According to DFT-r2SCAN, AlO(OH) (space group Pmn21) has a maximum longitudinal piezoelectric constant e_33 of 2.11 C m⁻², a maximum longitudinal piezoelectric strain coefficient of 5.3 pC/N, a maximum longitudinal piezoelectric voltage coefficient of 46.6 mV m/N, a highest piezoelectric charge constant in shear of 4.8 pC/N, a hydrostatic charge constant (d_h) of 6.9 pC/N and a maximum thickness-extensional electromechanical coupling k_t² of 9.9 %.
According to r²SCAN+rVV10, KSbP2Se6 (space group P2_1, no. 4) has a maximum longitudinal piezoelectric constant e_33 of 0.38 C m⁻², a maximum longitudinal piezoelectric strain coefficient of 19.7 pC/N, a maximum longitudinal piezoelectric voltage coefficient of 196.5 mV m/N, a highest piezoelectric charge constant in shear of 20.2 pC/N, a hydrostatic charge constant (d_h) of 16.5 pC/N and a maximum thickness-extensional electromechanical coupling k_t² of 6.6 %.
At the DFT-PBEsol level, KTa4O9F3 (space group P2_13, no. 198) shows a maximum longitudinal piezoelectric constant e_33 of 0.01 C m⁻², a maximum longitudinal piezoelectric strain coefficient of 0.1 pC/N, a maximum longitudinal piezoelectric voltage coefficient of 0.6 mV m/N, a highest piezoelectric charge constant in shear of 0.2 pC/N, a hydrostatic charge constant (d_h) of 0.0 pC/N and a maximum thickness-extensional electromechanical coupling k_t² of 0.0 %.
According to DFT-r2SCAN, La3InS6 (space group Pnn2, no. 34) has a maximum longitudinal piezoelectric constant e_33 of 0.79 C m⁻², a maximum longitudinal piezoelectric strain coefficient of 7.5 pC/N, a maximum longitudinal piezoelectric voltage coefficient of 38.3 mV m/N, a highest piezoelectric charge constant in shear of 7.7 pC/N, a hydrostatic charge constant (d_h) of 7.3 pC/N and a maximum thickness-extensional electromechanical coupling k_t² of 2.9 %.
At the DFT-r2SCAN level, Na3Sm2(BO3)3 (space group Cm) shows a maximum longitudinal piezoelectric constant e_33 of 1.55 C m⁻², a maximum longitudinal piezoelectric strain coefficient of 24.4 pC/N, a maximum longitudinal piezoelectric voltage coefficient of 98.2 mV m/N, a highest piezoelectric charge constant in shear of 61.9 pC/N, a hydrostatic charge constant (d_h) of 2.1 pC/N and a maximum thickness-extensional electromechanical coupling k_t² of 7.3 %.
According to DFT-PBEsol, CsK2TbCl6 (space group R3, no. 146) has a maximum longitudinal piezoelectric constant e_33 of 0.23 C m⁻², a maximum longitudinal piezoelectric strain coefficient of 19.8 pC/N, a maximum longitudinal piezoelectric voltage coefficient of 299.7 mV m/N, a highest piezoelectric charge constant in shear of 21.0 pC/N, a hydrostatic charge constant (d_h) of 11.8 pC/N and a maximum thickness-extensional electromechanical coupling k_t² of 4.8 %.
At the DFT (LDA) level, RbVB2O6 (space group Cc, no. 9) shows a maximum longitudinal piezoelectric constant e_33 of 0.56 C m⁻², a maximum longitudinal piezoelectric strain coefficient of 26.3 pC/N, a maximum longitudinal piezoelectric voltage coefficient of 367.9 mV m/N, a highest piezoelectric charge constant in shear of 29.1 pC/N, a hydrostatic charge constant (d_h) of 11.4 pC/N and a maximum thickness-extensional electromechanical coupling k_t² of 12.4 %.
At the DFT-PBEsol level, Hf3GeO8 (space group I-42m, no. 121) shows a maximum longitudinal piezoelectric constant e_33 of 2.20 C m⁻², a maximum longitudinal piezoelectric strain coefficient of 47.9 pC/N, a maximum longitudinal piezoelectric voltage coefficient of 126.2 mV m/N, a highest piezoelectric charge constant in shear of 121.3 pC/N, a hydrostatic charge constant (d_h) of 0.0 pC/N and a maximum thickness-extensional electromechanical coupling k_t² of 7.5 %.
According to DFT-PBEsol, dilithium sulfate (Li2SO4) (space group I-42m, no. 121) has a maximum longitudinal piezoelectric constant e_33 of 0.22 C m⁻², a maximum longitudinal piezoelectric strain coefficient of 4.6 pC/N, a maximum longitudinal piezoelectric voltage coefficient of 108.2 mV m/N, a highest piezoelectric charge constant in shear of 10.6 pC/N, a hydrostatic charge constant (d_h) of 0.0 pC/N and a maximum thickness-extensional electromechanical coupling k_t² of 1.5 %.
According to DFT-r2SCAN, BaNdO(BO3) (space group Pm, no. 6) has a maximum longitudinal piezoelectric constant e_33 of 1.52 C m⁻², a maximum longitudinal piezoelectric strain coefficient of 19.7 pC/N, a maximum longitudinal piezoelectric voltage coefficient of 72.1 mV m/N, a highest piezoelectric charge constant in shear of 34.4 pC/N, a hydrostatic charge constant (d_h) of 0.3 pC/N and a maximum thickness-extensional electromechanical coupling k_t² of 6.3 %.
At the DFT-PBEsol level, sodium trichlorostannate (NaSnCl3) (space group R3c, no. 161) shows a maximum longitudinal piezoelectric constant e_33 of 1.34 C m⁻², a hydrostatic charge constant (d_h) of 63.5 pC/N, a maximum thickness-extensional electromechanical coupling k_t² of 38.5 %, a minimum principal strain per unit electric field along the polar axis of 17.3 pC/N, a maximum thickness-shear electromechanical coupling coefficient k² of 48.0 % and a maximum effective transverse piezoelectric coefficient e31,f of 1.11 C m⁻².
According to DFT-PBEsol, CuScSe2 (space group P3m1, no. 156) has a maximum longitudinal piezoelectric constant e_33 of 0.39 C m⁻², a maximum longitudinal piezoelectric strain coefficient of 4.4 pC/N, a maximum longitudinal piezoelectric voltage coefficient of 20.9 mV m/N, a highest piezoelectric charge constant in shear of 8.1 pC/N, a hydrostatic charge constant (d_h) of 2.5 pC/N and a maximum thickness-extensional electromechanical coupling k_t² of 0.6 %.
At the DFT-PBEsol level, Ba5O4(O2) (space group Cm, no. 8) shows a maximum longitudinal piezoelectric constant e_33 of 2.80 C m⁻², a maximum longitudinal piezoelectric strain coefficient of 54.7 pC/N, a maximum longitudinal piezoelectric voltage coefficient of 125.4 mV m/N, a highest piezoelectric charge constant in shear of 53.6 pC/N, a hydrostatic charge constant (d_h) of 27.2 pC/N and a maximum thickness-extensional electromechanical coupling k_t² of 28.0 %.
According to DFT-r2SCAN, LiSnBr3 (space group R3c, no. 161) has a maximum longitudinal piezoelectric constant e_33 of 1.05 C m⁻², a hydrostatic charge constant (d_h) of 72.6 pC/N, a maximum thickness-extensional electromechanical coupling k_t² of 40.0 %, a minimum principal strain per unit electric field along the polar axis of 17.2 pC/N, a maximum thickness-shear electromechanical coupling coefficient k² of 43.0 % and a maximum effective transverse piezoelectric coefficient e31,f of 0.91 C m⁻².
According to DFT-r2SCAN, potassium iodate (KIO3) (space group P1, no. 1) has a maximum longitudinal piezoelectric constant e_33 of 0.89 C m⁻², a maximum longitudinal piezoelectric strain coefficient of 22.4 pC/N, a maximum longitudinal piezoelectric voltage coefficient of 237.1 mV m/N, a highest piezoelectric charge constant in shear of 31.6 pC/N, a hydrostatic charge constant (d_h) of 14.1 pC/N and a maximum thickness-extensional electromechanical coupling k_t² of 19.9 %.
According to DFT-r2SCAN, potassium borofluoride (KBF4) (space group P-42_1c, no. 114) has a maximum longitudinal piezoelectric constant e_33 of 0.27 C m⁻² and a hydrostatic charge constant (d_h) of 0.0 pC/N.